Compound, Case, Functional, Remark, Result
amorphous ternary oxide containing gallium and zinc in a mole ratio of 1 to 1, "non-defective cell, melt-quench realization 2", HSE06 ΔSCF on r2SCAN geometries, such values missed their lab check; a learned potential made the glass, shift in the mean binding-energy separation (O 1s minus Ga 2p) with respect to crystalline β-Ga2O3 -0.16 eV; change in the mean O 1s − Zn 2p binding energy difference relative to crystalline ZnO -0.22 eV
"In-Ga-Zn oxide (amorphous, 1:3:6 metal atomic ratio)", defects: none, LAK ΔSCF on r2SCAN geometries, such values missed their lab check; a learned potential made the glass, "change in the mean binding-energy difference O 1s less Ga 2p (relative to crystalline β-Ga2O3, mean over 4 quenched samples) -0.18 eV; change in the mean binding-energy difference O 1s less Ga 2p (relative to crystalline β-Ga2O3, lowest of 4 quenched samples) -0.22 eV; change in the mean binding-energy difference O 1s less Ga 2p (relative to crystalline β-Ga2O3, highest of 4 quenched samples) -0.13 eV; spread (1 SD) of the change in the mean O 1s − Ga 2p core-level binding energy separation among 4 quenched structures 0.04 eV; change in the mean binding-energy difference O 1s less In 3d (relative to crystalline In2O3, mean over 4 quenched samples) 0.21 eV; change in the mean binding-energy difference O 1s less In 3d (relative to crystalline In2O3, lowest of 4 quenched samples) 0.05 eV"
"In-Ga-Zn oxide (amorphous, 2:2:1 metal atomic ratio)", defects: none, HSE06 ΔSCF on r2SCAN geometries, such values missed their lab check; a learned potential made the glass, "change in the mean binding-energy difference O 1s less Ga 2p (relative to crystalline β-Ga2O3, mean over 8 quenched samples) -0.31 eV; change in the mean binding-energy difference O 1s less Ga 2p (relative to crystalline β-Ga2O3, lowest of 8 quenched samples) -0.42 eV; change in the mean binding-energy difference O 1s less Ga 2p (relative to crystalline β-Ga2O3, highest of 8 quenched samples) -0.24 eV; spread (1 SD) of the change in the mean O 1s − Ga 2p core-level binding energy separation among 8 quenched structures 0.05 eV; change in the mean binding-energy difference O 1s less In 3d (relative to crystalline In2O3, mean over 8 quenched samples) 0.06 eV; change in the mean binding-energy difference O 1s less In 3d (relative to crystalline In2O3, lowest of 8 quenched samples) -0.02 eV"
"In-Ga-Zn oxide (amorphous, 10:1:1 metal atomic ratio)", defects: none, HSE06 ΔSCF on r2SCAN geometries, such values missed their lab check; a learned potential made the glass, "change in the mean binding-energy difference O 1s less Ga 2p (relative to crystalline β-Ga2O3, mean over 4 quenched samples) -0.43 eV; change in the mean binding-energy difference O 1s less Ga 2p (relative to crystalline β-Ga2O3, lowest of 4 quenched samples) -0.54 eV; change in the mean binding-energy difference O 1s less Ga 2p (relative to crystalline β-Ga2O3, highest of 4 quenched samples) -0.32 eV; spread (1 SD) of the change in the mean O 1s − Ga 2p core-level binding energy separation among 4 quenched structures 0.09 eV; change in the mean binding-energy difference O 1s less In 3d (relative to crystalline In2O3, mean over 4 quenched samples) -0.12 eV; change in the mean binding-energy difference O 1s less In 3d (relative to crystalline In2O3, lowest of 4 quenched samples) -0.18 eV"
"In-Ga-Zn oxide (amorphous, 3:1:1 metal atomic ratio)", defects: none, HSE06 ΔSCF on r2SCAN geometries, such values missed their lab check; a learned potential made the glass, "change in the mean binding-energy difference O 1s less Ga 2p (relative to crystalline β-Ga2O3, mean over 4 quenched samples) -0.41 eV; change in the mean binding-energy difference O 1s less Ga 2p (relative to crystalline β-Ga2O3, lowest of 4 quenched samples) -0.46 eV; change in the mean binding-energy difference O 1s less Ga 2p (relative to crystalline β-Ga2O3, highest of 4 quenched samples) -0.34 eV; spread (1 SD) of the change in the mean O 1s − Ga 2p core-level binding energy separation among 4 quenched structures 0.05 eV; change in the mean binding-energy difference O 1s less In 3d (relative to crystalline In2O3, mean over 4 quenched samples) -0.03 eV; change in the mean binding-energy difference O 1s less In 3d (relative to crystalline In2O3, lowest of 4 quenched samples) -0.11 eV"
"In-Ga-Zn oxide (amorphous, 4:2:3 metal atomic ratio)", defects: none, r2SCAN ΔSCF, such values missed their lab check; a learned potential made the glass, "change in the mean binding-energy difference O 1s less Ga 2p (relative to crystalline β-Ga2O3, mean over 6 quenched samples) -0.32 eV; change in the mean binding-energy difference O 1s less Ga 2p (relative to crystalline β-Ga2O3, lowest of 6 quenched samples) -0.37 eV; change in the mean binding-energy difference O 1s less Ga 2p (relative to crystalline β-Ga2O3, highest of 6 quenched samples) -0.22 eV; spread (1 SD) of the change in the mean O 1s − Ga 2p core-level binding energy separation among 6 quenched structures 0.06 eV; change in the mean binding-energy difference O 1s less In 3d (relative to crystalline In2O3, mean over 6 quenched samples) 0.09 eV; change in the mean binding-energy difference O 1s less In 3d (relative to crystalline In2O3, lowest of 6 quenched samples) -0.02 eV"
amorphous ternary oxide containing indium and gallium in a mole ratio of 3 to 1, defects: none, HSE06 ΔSCF on r2SCAN geometries, such values missed their lab check; a learned potential made the glass, "change in the mean binding-energy difference O 1s less Ga 2p (relative to crystalline β-Ga2O3, mean over 4 quenched samples) -0.39 eV; change in the mean binding-energy difference O 1s less Ga 2p (relative to crystalline β-Ga2O3, lowest of 4 quenched samples) -0.46 eV; change in the mean binding-energy difference O 1s less Ga 2p (relative to crystalline β-Ga2O3, highest of 4 quenched samples) -0.33 eV; spread (1 SD) of the change in the mean O 1s − Ga 2p core-level binding energy separation among 4 quenched structures 0.06 eV; change in the mean binding-energy difference O 1s less In 3d (relative to crystalline In2O3, mean over 4 quenched samples) -0.04 eV; change in the mean binding-energy difference O 1s less In 3d (relative to crystalline In2O3, lowest of 4 quenched samples) -0.09 eV"